Calculated properties

r²SCAN gives Va<sub>Ca</sub><sup>×</sup> in tetragonal Ca1 Cu2 Zn2 (space group I4/mmm) (25-atom supercell) a mean outward shift of the defect site's first shell of neighbours of -0.017 Å and a largest shift of a host atom of 0.054 Å.
N12 gives the (1 1 0) facet of Heusler TiNi<sub>2</sub>Sn (thickness t = 6.4 Å) a work function of 4.04 eV.
HSE06 predicts that a (010)-oriented slab of As1 Nb1 P2 Ta2 (t<sub>film</sub> ≈ 15 Å, surface ∥ parent {10-10}_hex) has a density of states within about 0.2 eV of the Fermi level of 0.191 states/eV per atom.
r²SCAN predicts that trigonal Ag2 Cu1 Sc3 Se6 (space group P-31m) has an energy of formation of -1.25 eV/atom.
HSE06 gives Va<sub>Fe</sub><sup>×</sup> (13-fold site) in hexagonal Fe6 Ge2 P1 (space group P-62m) (27-atom supercell) a density of states within about 0.4 eV of the Fermi level of 0.348 states/eV per atom, a spin polarisation near the Fermi level of -8.01 %, a net spin moment of the cell of 39.87 μB and a largest spin moment on one atom of 2.981 μB.
r²SCAN predicts that the (0 0 1) facet of orthorhombic Mn1 O4 Rb1 (space group Pnma) (thickness t = 11.4 Å) has a calculated band gap of 2.32 eV.
HSE06 predicts that Li2Ga2Se3S (space group C2) has a density of 3.895 g/cm³, a mean distance to the nearest neighbour of 2.376 Å, a lattice constant a of 12.12 Å, a lattice constant b of 5.824 Å, a lattice constant c of 5.760 Å and a β of the conventional cell of 117.7 °.
SevenNet-l3i5 (machine-learned potential) predicts that tetragonal C3 Hf1 Ta1 V1 (space group I4mm) has a lowest optical phonon at the zone centre (negative if imaginary) of 104.8 cm⁻¹.
v2-sregTM predicts that tetragonal Pt1 Zn3 (space group I4/mmm) has a calculated band gap of 0.00 eV.
LDA+U predicts that a neutral Si vacancy (site 1 of 3) in TiSi3O8 (space group Pmmm) (36-atom cell) (remark: doubtful: the moment doesn't fit the electron count, so bands are partly filled on this k-mesh) has a net spin moment of the cell of 3.167 μB and a largest spin moment on one atom of 0.419 μB.
r²SCAN predicts that a neutral Pt vacancy (4-fold site) in Ca2RhPt3Ga4 (space group P-4m2) (30-atom cell) has a mean outward shift of the defect site's first shell of neighbours of -0.175 Å and a largest shift of a host atom of 0.181 Å.
GGA-PBEsol gives the (1 0 1) facet of tetragonal Ga6 Sn1 (space group P4/nbm) (thickness t = 9.4 Å) a work function of 4.25 eV.